{"compound": "antifluorite Mg2C", "system": "Nb atom occupying a Mg lattice site (NbMg), 1 of 32 replaced", "method": "DFT-r2SCAN", "lattice parameter a [angstrom]": 5.430, "avg. dopant–NN distance (4 neighbors) [angstrom]": 2.289, "relative change in mean atomic volume [%]": 0.422}
{"compound": "Y2HfPt3Si4", "space_group": "P-4m2", "method": "DFT-PBEsol", "remark": "doubtful: it relaxed to a cell whose proportions differ from the given one's by over 8%", "density of states within about 0.4 eV of the Fermi energy [states/eV per atom]": 0.348}
{"compound": "Ba2Mg4Sn3Bi", "space_group": "P-4m2", "system": "neutral Sn vacancy (5-fold site), 30-atom cell, from the pure elements", "method": "r2SCAN+SOC", "remark": "doubtful: it includes the strain energy of another functional's geometry", "E_f [eV]": 2.77}
{"compound": "Mg3MoO6", "space_group": "R-3", "system": "W atom occupying a Mo lattice site (WMo) (site 1 of 2), 1 of 4 replaced", "method": "DFT (LDA)", "calculated largest energy gap near the Fermi level [eV]": 2.540, "calculated HOMO-LUMO gap [eV]": 2.540}
{"compound": "Ta3CuAu2Zn6", "space_group": "Cmmm", "method": "DFT-PBEsol", "mean atomic volume [Å³ per atom]": 15.0}
{"compound": "TiNb2Si6", "space_group": "C222", "system": "Al atom occupying a Si lattice site (AlSi) (next to 4 Nb, 9 Si and 1 Ti), 1 of 24 replaced", "method": "r2SCAN+D3(BJ)-ATM", "density of states within about 0.4 eV of the Fermi energy [states/eV per atom]": 0.269}
{"compound": "SrMgInAl2", "space_group": "Imm2", "system": "Ca atom occupying a Sr lattice site (CaSr), 1 of 9 replaced", "method": "DFT-r2SCAN", "lattice parameter a [angstrom]": 4.490, "b lattice parameter [angstrom]": 4.554, "c [angstrom]": 12.09, "avg. dopant–NN distance (16 neighbors) [angstrom]": 3.610, "relative change in mean atomic volume [%]": -0.602}
{"compound": "RuNi3Si8", "space_group": "Fmmm", "system": "Ga atom occupying a Si lattice site (GaSi), 1 of 16 replaced", "method": "optB88-vdW", "remark": "doubtful: it includes the strain energy of another functional's geometry", "substitutional energy [eV]": 0.17}
{"compound": "MgZn5Ge3O12", "space_group": "P1", "method": "PBEsol+D3(BJ)", "remark": "doubtful: it includes the strain energy of another functional's geometry", "E_f [eV atom⁻¹]": -1.67}
{"compound": "Ca4PtAu", "system": "(101) slab, approx. thickness: 12 Å, orientation: {111} (parent cubic basis), substitution: Y for outermost Ca", "method": "DFT-PBEsol", "E_vac − E_F [eV]": 2.82}
{"compound": "Sc5GeSe5", "space_group": "P-1", "method": "DFT-PBEsol", "remark": "doubtful: it relaxed to a cell whose proportions differ from the given one's by over 8%", "density of states within about 0.4 eV of the Fermi energy [states/eV per atom]": 0.239}
{"compound": "Co2AuSn4", "space_group": "R-3m", "method": "DFT-PBEsol", "density of states within about 0.4 eV of the Fermi energy [states/eV per atom]": 0.576}